First-principles data

Task: estimate the DFT-PBE result for rhombohedral AlCo8Ta3 (R3m, No. 160).
Answer: magnetization M 0.3 μB/atom

Task: estimate the DFT-PBEsol result for orthorhombic Ni9FeMn2 (Cmmm, No. 65) (+2% biaxial strain in the (001) plane, other dimensions held).
Answer: magnetization M 1.3 μB/atom

Q: What does DFT-PBEsol give for tetragonal NiCo5Fe2 (P4/mmm, No. 123)?
A: The magnetization M is 1.7 μB/atom.

Task: estimate the DFT-r2SCAN result for orthorhombic CrW2S6O3 (Cmmm, No. 65).
Answer: magnetization M 0.2 μB/atom

Task: estimate the DFT-r2SCAN result for Rb4MnNi3F12 (R-3m).
Answer: magnetization M 0.1 μB/atom

Task: estimate the DFT-PBEsol result for tetragonal VCuKN2 (P-4m2, No. 115) (-1% uniaxial strain along [110]).
Answer: magnetization M 0.1 μB/atom

Task: estimate the RPBE result for orthorhombic Ru3VZr2Si3 (Amm2, No. 38).
Answer: magnetization M 0.1 μB/atom

Q: What does DFT-PBE give for orthorhombic FeMgO2 (Pmmm, No. 47) (+0.5% biaxial strain in the (001) plane)?
A: The magnetization M is 0.0 μB/atom.

Task: estimate the DFT-PBEsol result for orthorhombic Ni3PtFe4 (Cmmm, No. 65) (+2% uniaxial strain along [010]).
Answer: magnetization M 1.6 μB/atom

Q: What does DFT-PBEsol give for monoclinic NiFeRu2 (C2/m, No. 12) (-2.4% biaxial strain in the (001) plane)?
A: The magnetization M is 0.5 μB/atom.

Q: What does PBE+U give for AgMnAsO4 (P-1)?
A: The magnetization M is 0.0 μB/atom.

Task: estimate the PBE+U result for orthorhombic Co7Mn4Gd3B4 (Cmmm, No. 65).
Answer: magnetization M 0.4 μB/atom